Computed values

When gaseous CH2ClI (name: chloroiodomethane) is calculated with binary-encounter-Bethe (BEB) theory on G0W0 levels//ωB97X-D3(BJ) (remark: not checked against measurements), the incident electron energy at maximum ionization cross section is 62 eV.

When an In atom (bonded to 5 O; 3.79 Å from the defect) at an O vacancy (charge 0; the missing O was bonded to 2 In and 2 Zn; nearest metals In at 1.5 Å, Zn at 1.9 Å, Zn at 2.4 Å, In at 2.5 Å and Zn at 2.9 Å) in amorphous oxide of In and Zn in the atomic ratio 1:2 is calculated with DFT-r2SCAN (remark: such values missed their lab check, which had only other elements; a learned potential made the glass; includes a lasting rearrangement of the glass), the quadrupole coupling constant C_Q of ¹¹⁵In is -220 MHz and the ηQ is 0.80.

We ran DD-r2SCAN on a Fe_{i} center in monoclinic HfO2 (P21/c, no. 14) (total spin moment of 2 μB in the 0 charge state and 1 μB in the -1 charge state) (remark: a lower electronic state was found; the host also self-traps holes; such values missed their lab check) and found that its emission FWHM at 0 K for hole capture in charge state -1 is 0.42 eV.

We ran DFT-r2SCAN on an O atom (bonded to 2 In and 2 Zn; 3.44 Å from the defect) at an O vacancy (charge +2; the missing O was bonded to 1 In and 3 Zn; nearest metals Zn at 1.8 Å, Zn at 2.0 Å, Zn at 2.2 Å, In at 2.4 Å and Ga at 3.5 Å) in amorphous In-Ga-Zn oxide (In:Ga:Zn = 1:1:4) (remark: not checked against measurements; a learned potential made the glass; without the cell's charged background, about 0.2 eV higher per unit of positive charge; with the core hole its sign may differ) and found that its O 1s BE shift (initial state only) vs. mean O BE of the defect-free film is -0.27 eV and its defect-induced initial-state shift in the O 1s binding energy of the same atom is -0.12 eV.

We ran DFT-r2SCAN on ordered Zr-for-Ru substitution (1 per 16 Ru sites) in Ru (P63/mmc, no. 194) (neutral Ru15Zr supercell, space group P-6m2, uniaxial tension along [0001], all other stress components relaxed) (remark: run without spin, though a magnetic state lies lower at the highest stress) and found that its ε_trans (⊥ load, ⊥ [2-1-10]) at ε_axial = +1% is -0.2 %, its ε_trans (⊥ load, ⊥ [2-1-10]) at ε_axial = +2.5% is -0.6 %, its ε_trans (⊥ load, ⊥ [2-1-10]) at ε_axial = +5% is -1.1 %, its ε_trans (⊥ load, ⊥ [2-1-10]) at ε_axial = +7.5% is -1.5 %, its ε_trans (⊥ load, ⊥ [2-1-10]) at ε_axial = +8.8% is -1.7 % and its ε_trans (⊥ load, ⊥ [2-1-10]) at ε_axial = +10% is -1.9 %.

When an O atom (bonded to 1 In, 1 Ga and 1 Zn; 3.34 Å from the defect) at an O vacancy (charge +2; the missing O was bonded to 2 In and 2 Zn; nearest metals In at 2.4 Å, In at 2.4 Å, Zn at 2.6 Å, Zn at 3.4 Å and Zn at 3.5 Å) in a-InGaZnO (In:Ga:Zn = 2:1:3) is calculated with DFT-r2SCAN (remark: such values missed their lab check; a learned potential made the glass), the ¹⁷O quadrupolar coupling constant C_Q is 3.21 MHz and the ηQ is 0.48.

When the dissociation of adsorbed NH3 into adsorbed NH2 and H on Ir(111) with 1.9 preadsorbed Cp ligands per nm² (lateral cell area: 1.61 nm²) is calculated with rev-vdW-DF2 (remark: not checked against measurements; the layer rearranges into a lower form than its reference; the layer has a lower arrangement that the search missed), the surface reaction energy ΔE, each adsorbate in its own cell is 0.24 eV.

When an unsupported w-GaN(0001) film (P6_3mc, 7 cation layers) (p(2×2), +P face capped with 3 OH⁻ and −P face with 3 H⁺, 1 Sc on Ga sites per 35 Å², dopants in the top cation layer of the +P face) is calculated with LDA on r2SCAN+rVV10 geometries (remark: the same calculation in r2SCAN+rVV10 missed its lab check), the segregation energy from the film center, negative if favorable is -1.884 eV per Sc.

When Ar_{i} diffusion in c-BAs (path: the lowest for long-range travel, charge 0) is calculated with DFT-r2SCAN (remark: not checked against measurements), the minimum eigenvalue of ΔPij = Pij(saddle) − ⟨Pij(ground state)⟩, averaged over orientations, P being the elastic dipole tensor (positive for expansion) is -4.0 eV, the middle principal value of the elastic dipole difference between the transition state and the orientational average of the ground state, positive for expansion is -2.8 eV and the ΔP_max, largest principal elastic dipole of the transition state after subtracting the orientation-averaged ground-state dipole (positive for dilatation of the crystal) is 19.7 eV.

When an O atom (bonded to 4 Zn; 2.80 Å from the defect) at an O vacancy holding one H (charge -1; as H on metal; the missing O was bonded to 1 Ga and 3 Zn; nearest metals Zn at 1.7 Å, Ga at 1.9 Å, Zn at 1.9 Å, Zn at 2.0 Å and Zn at 3.5 Å) in amorphous oxide of Ga and Zn in the atomic ratio 1:2 is calculated with DFT-r2SCAN (remark: not checked against measurements; a learned potential made the glass; it may ionize in a larger cell; metals trap two of the electrons, and in HSE06 such forms are almost never as stable as charge +1; without the cell's charged background, about 0.2 eV higher per unit of positive charge; with the core hole its sign may differ), the O 1s BE shift (initial state only) vs. mean O BE of the defect-free film is -0.48 eV and the defect-induced initial-state shift in the O 1s binding energy of the same atom is 0.11 eV.

We ran RPBE//rev-vdW-DF2 on the reaction SiH3Cl* → SiH2Cl* + H* on Si-terminated Mo3Si(110) precovered with 5.9 I per nm² (1.35 nm² cell) (remark: not checked against measurements) and found that its surface reaction energy ΔE, each adsorbate in its own cell is 1.38 eV.

When the ligand transfer F* + HBr → Br* + HF, which hands Br to a top Hf atom (originally bonded to 6 F) on (100) HfF4 (A = 1.52 nm² per surface cell) is calculated with RPBE//r2SCAN+rVV10 (remark: not checked against measurements), the most strongly bound state energy found, relative to the isolated reactants is 0.21 eV and the reaction energy from the deepest bound state found to the separated products is 0.19 eV.